{"formula": "bare ruthenium(0001)", "case": "iodoethane adsorbed, surface cell area 1.01 nm²", "xc": "RPBE//r²SCAN+rVV10", "remark": "not checked against measurements", "ΔE_ads for the molecularly adsorbed state (negative = stable) [eV]": -0.40}
{"formula": "clean monoclinic ZrO2(-111) slab", "case": "intact adsorbed MoO2Cl2, coverage 0.75 × 10¹⁴ cm⁻²", "xc": "r²SCAN on r²SCAN+rVV10 geometries", "remark": "at best metastable, as a reacted form is lower", "adsorption-induced vacuum level shift ΔE_vac (relative to the surface without adsorbate) [eV]": 0.82}
{"formula": "the gas-phase dissociative ionization e⁻ + SbH2I → SbHI⁺ + H + 2 e⁻", "xc": "r²SCAN-D4//ωB97X-D3(BJ)", "remark": "not checked against measurements", "thermodynamic threshold energy at 0 K [eV]": 10.76}
{"formula": "SiH3SiH2SiH2 adsorbed on Si-terminated IrSi(011) (axes b < a < c)", "xc": "rev-vdW-DF2", "remark": "this method missed its lab check; an adsorbate has partly split; some starts fell apart, so it may be short-lived", "ΔE_f [SiH4(g)/H2(g) reference] [eV]": -2.20}
{"formula": "a single Ru adatom at a B step (with a triangular microfacet) of Ir(111)", "xc": "transition-state theory on r²SCAN+rVV10", "remark": "this method missed its lab check on barriers; functionals disagree on its spin", "step-down hop rate per path at 25 °C [s⁻¹]": 230000, "step-down hop rate per path at 100 °C [s⁻¹]": 5.5e+06, "step-down hop rate per path at 250 °C [s⁻¹]": 2.1e+08, "step-down hop rate per path at 400 °C [s⁻¹]": 1.5e+09}
{"formula": "Ni2Si", "sg": "Pnma", "case": "antisite disorder, long-range order parameter 0.51, where 1 is ordered and 0 random", "xc": "GGA-PBEsol", "remark": "the lattice partly rebuilt itself on relaxing; a cell changed shape, which a film might not allow", "mass per unit volume [g/cm3]": 7.51, "ΔV/V_0 vs. the defect-free crystal with equal site count (uncertainty ≥ 0.5 percentage points) [%]": 1.3}
{"formula": "Si(100)-(2×1), with one F on each dimer atom", "case": "intact adsorbed HNMe2, coverage 0.85 per nm²", "xc": "r²SCAN on r²SCAN+rVV10 geometries", "adsorption-induced vacuum level shift ΔE_vac (relative to the surface without adsorbate) [eV]": -0.78}
{"formula": "InGaZnO4 in the R3m structure with 11.1% Zr occupancy of the Zn positions (dopant density 1.4×10²¹ cm⁻³)", "case": "Ga and Zn ordered into separate layers, periodic impurities in the neutral charge state, lattice vectors from r2SCAN before doping, SOC off", "xc": "TASK on r²SCAN geometries", "remark": "not checked against measurements", "Fermi level referenced to the CBM in the charged, jellium-compensated undoped cell with as many conduction electrons [eV]": 1.814}
{"formula": "V_O in a-In-Ga-O (In:Ga = 2:1)", "case": "mean over 7 sampled sites, local environment of O: 2 In + 1 Ga", "xc": "HSE", "remark": "a learned potential made the glass; not checked against measurements", "minimum activation energy for a single vacancy jump, charge state +2 [eV]": 0.50}
{"formula": "a shorted capacitor of wurtzite Al0.67Sc0.33N (0001) between Ti-ended TiN(111) electrodes", "case": "8 cation planes thick, ordered alloy with zigzag chains of the rarer cation, rock-salt TiN strained to fit the film, abrupt single-domain model, with 1 N added for each outermost cation at its top interface, polarized away from the top interface", "xc": "r²SCAN+rVV10", "remark": "not checked against measurements", "mean out-of-plane polar shift between the cation and anion sublattices in the bulk [Å]": 0.50}
{"formula": "amorphous SiBCN with 8% H (modelled as Si28B24N54C8H10)", "case": "reaction B-C + H2 → B-H + H-C of one molecule with one B-C bond, at one 1.72 Å bond picked for a low transition state, with the attacked B bonded to 1 N and 2 C, and the leaving C to 4 B at angles of 87°, 109° and 119° to the bond", "xc": "transition-state theory on r²SCAN+rVV10", "remark": "not checked against measurements; the glass is a bond-switching model; other bonds change too; this glass's gap and easiest reactions may be those of defects; no tunnelling or back reaction", "log10(k/s⁻¹) at 400 °C, with the molecule already next to the bond": 4.5, "log₁₀ of the pseudo-first-order rate constant per bond in s⁻¹, in equilibrium with gas at 1 bar and 400 °C": 2.2, "log10(k/s⁻¹) at 900 °C, with the molecule already next to the bond": 6.4, "log₁₀ of the pseudo-first-order rate constant per bond in s⁻¹, in equilibrium with gas at 1 bar and 900 °C": 4.0}
{"formula": "amorphous In-Ga-Zn-O (In:Ga:Zn = 1:1:2)", "case": "In atom (neighbours O at 2.12, 2.14, 2.22, 2.28 and 2.32 Å; nearest metal Zn at 2.93 Å; 2.12 Å from the defect) with the most spin in its sphere at an O vacancy (charge +1; the missing O was bonded to 2 In and 2 Zn; nearest metals Zn at 2.0 Å, In at 2.1 Å, In at 2.3 Å, Zn at 2.5 Å and In at 3.2 Å)", "xc": "HSE06 on r²SCAN geometries", "remark": "not checked against measurements; a learned potential made the glass; this method's Ga and In couplings were 30 to 70% too small in two measured radicals; the isotropic part lacks core polarization; this form is never the stable one in HSE06", "A_iso(¹¹⁵In) [MHz]": 1875, "¹¹⁵In hyperfine coupling tensor principal component (smallest in magnitude) [MHz]": 1828, "¹¹⁵In A-tensor principal value (middle by absolute value) [MHz]": 1828, "¹¹⁵In hyperfine interaction along the principal axis of strongest coupling [MHz]": 1969}
{"formula": "the Σ19 (331)[1-10] symmetric tilt grain boundary in CsCl-type NiAl", "xc": "RPBE", "remark": "not checked against measurements; a lower structure may exist", "γ_GB [J/m^2]": 1.130}
{"formula": "stepped Mo(321) with one Mo atom at a depth of 0.7 Å replaced by B", "xc": "rev-vdW-DF2", "remark": "this method missed its lab check on pure metals", "ΔE for host + BH3(g) → host with B in place of one Mo + 3/2 H2(g) + Mo(s) [eV]": -0.47, "solute segregation energy (zero at the corresponding site 4.0 Å deep, negative where this site is more stable) [eV]": -1.36}
{"formula": "dissociative (e,2e) reaction of gas-phase Ta(O)H leading to neutral TaH and the O⁺ ion", "xc": "r²SCAN-D4//ωB97X-D3(BJ)", "remark": "not checked against measurements; includes a large, rough spin-orbit shift; a ground state's spin is unsure", "thermodynamic threshold energy at 0 K [eV]": 21.97}
{"formula": "zincblende GeSi", "case": "Sn_Si center, modeled as ordered, uncharged defect", "xc": "r²SCAN + T-matrix and Boltzmann transport", "remark": "this method missed its lab check; the real, disordered material conducts heat much less well", "lattice contribution to the thermal conductivity at 300 K with 1 × 10¹⁷ defects per cm³ [W/m·K]": 127, "phononic thermal conductivity at 300 K with 1 × 10¹⁸ defects per cubic centimeter [W/m·K]": 121, "lattice heat conductivity for 1 × 10¹⁹ defects per cubic centimeter at 300 K [W/m·K]": 96.1, "κ_L at 300 K with 1 × 10²⁰ defects/cm³ [W/m·K]": 52.1, "phonon heat conductivity for 1 × 10²¹ defects per cubic centimeter at 300 K [W/m·K]": 20.2}
{"formula": "tetragonal niobium monophosphide", "sg": "I4_1md, tetragonal", "case": "freestanding [100]-oriented nanowire, 0.78 nm in diameter,, 10 atoms/cell, cell formula Nb5P5, 300 K, I ∥ wire axis", "xc": "RPBE on rescaled r²SCAN geometries", "remark": "not checked against measurements", "ballistic conductance G_b with E_F shifted by -0.2 eV [G₀]": 4.74, "ballistic conductance G_b with E_F shifted by -0.1 eV [G₀]": 3.06, "ballistic conductance G_b with E_F shifted by +0.1 eV [G₀]": 3.98, "ballistic conductance G_b with E_F shifted by +0.2 eV [G₀]": 4.01}
{"formula": "InMe3 adsorbed on 4H-SiC(0001), with one H on each top Si atom", "case": "undissociated, 1.02 molecules/nm²", "xc": "ωB97M-V//r²SCAN+rVV10", "remark": "not checked against measurements", "adsorption energy (negative if bound) [eV]": -0.48}
{"formula": "gas-phase dissociation CuCl(SMe2) → Cu(SMe2) + Cl", "xc": "ωB97M-V//ωB97X-D3(BJ)", "remark": "not checked against measurements", "D_0 [eV]": 5.00}
{"formula": "alpha-quartz silicon(IV) oxide", "sg": "P3_221, trigonal", "case": "Os_Si center, lowest-energy configuration for each charge state", "xc": "r²SCAN", "remark": "the supercell may bias an open shell's anisotropy; not checked against measurements", "lowest diagonal component of the elastic dipole tensor in its principal axes, for charge state -1 and a Fermi level at the valence band edge (positive if it swells the crystal) [eV]": -5.2, "elastic dipole tensor, middle principal component, q = -1, E_F at VBM, positive if the defect expands the lattice [eV]": 7.4, "P_max(q = -1, E_F = E_VBM), largest eigenvalue of the elastic dipole tensor (positive = expansion) [eV]": 11.3}
{"formula": "amorphous Al2O3 with 7.2 OH per nm²", "case": "reaction O-[C3H9Si]* + MoCp2H2 → O-MoH(C5H5)2* + [C3H9Si]H (MoCp2H2 = bis(cyclopentadienyl)dihydridomolybdenum) at a full inhibitor layer of (dimethylamino)trimethylsilane (bound by SiMe3(NMe2) + H* → SiC3H9* + C2H7N; 2.7 per nm²), less one molecule per cell,, 1.11 nm² cell, gas at 10 Pa", "xc": "transition-state theory on ωB97M-V//r²SCAN+rVV10", "remark": "not checked against measurements; from a constrained structure, not a true saddle; one patch of a glass that a learned potential made; the slab has a lower form; with estimated vibrations", "common logarithm of the forward reaction rate coefficient (per second, from the adsorbed state) at 250 °C": -22.0}
{"formula": "amorphous InGaZnO4 of low density (5.24 g/cm³)", "case": "O atom (bonded to 1 In, 1 Ga and 1 Zn; 3.64 Å from the defect) at an O vacancy (charge +2; the missing O was bonded to 2 In and 2 Zn; nearest metals Zn at 2.3 Å, In at 2.5 Å, Zn at 3.1 Å, Ga at 3.3 Å and In at 3.3 Å)", "xc": "r²SCAN", "remark": "such values missed their lab check; a learned potential made the glass", "¹⁷O quadrupole coupling C_Q (eQV_zz/h) [MHz]": 6.29, "quadrupolar asymmetry parameter η_Q": 0.18}
{"formula": "non-crystalline Ga-Zn oxide of metal composition Ga:Zn = 5:1", "case": "Zn atom (bonded to 5 O; 2.54 Å from the defect) at interstitial H (charge +1; as a hydroxyl; nearest metals Ga at 2.5 Å, Ga at 2.5 Å, Zn at 2.5 Å, Zn at 2.5 Å and Ga at 2.6 Å)", "xc": "r²SCAN", "remark": "not checked against measurements; a learned potential made the glass; includes a lasting rearrangement of the glass; without the cell's charged background, about 0.2 eV higher per unit of positive charge; with the core hole its sign may differ", "Zn 1s BE shift (initial state only) vs. mean Zn BE of the defect-free film [eV]": -0.07, "change in the atom's initial-state Zn 1s binding energy on introducing the defect [eV]": -0.10}
{"formula": "CF3COOH on an a-Si3N4 slab with 4.3 NH2 and 4.3 NH per nm²", "case": "undissociated, 0.86 molecules/nm²", "xc": "RPBE-D3//r²SCAN+rVV10", "remark": "not checked against measurements; one small patch, and a learned potential made the glass; the surface is metastable, as it has a lower form; at best metastable, as a reacted form is lower in r2SCAN+rVV10", "adsorption energy (negative if bound) [eV]": -0.93}